DFT results

Calculations on β-Sn (I41/amd) (+2% biaxial strain in the (001) plane) with PBE yield an ε⊥ (normal to the (001) plane) of -1.373 %.
With rev-vdW-DF2, we obtain for BiFeO3 (P4mm) (+4.5% biaxial strain in the (001) plane) an ε⊥ (normal to the (001) plane) of -7.262 %.
Calculations on Pt5W2Ta3 (P4/mmm, #123) (biaxial ε∥ = -0.75%, (001) plane) with PBEsol yield an ε⊥ (normal to the (001) plane) of 0.656 %.
Calculations on ordered Cd0.5Hg0.5Br2 (P-4m2, #115) (biaxial ε∥ = +0.75%, (001) plane) with PBE+D3(BJ) yield an ε⊥ (normal to the (001) plane) of -1.231 %.
With PBEsol, we obtain for SnPb3STe3 (P4/mmm, #123) (biaxial ε∥ = +0.5%, (001) plane) an ε⊥ (normal to the (001) plane) of -0.045 %.
With PBE, we obtain for V3C2F (P-4m2, #115) (biaxial ε∥ = +2.4%, (001) plane) an ε⊥ (normal to the (001) plane) of -1.746 %.
With PBEsol, we obtain for Pd3Pt3Fe2 (P4mm, #99) (biaxial ε∥ = +0.8%, (001) plane) an ε⊥ (normal to the (001) plane) of -0.987 %.
With PBE, we obtain for ordered Ta0.5Nb0.5 (P4/nmm, #129) (biaxial ε∥ = -2%, (001) plane) an ε⊥ (normal to the (001) plane) of 2.436 %.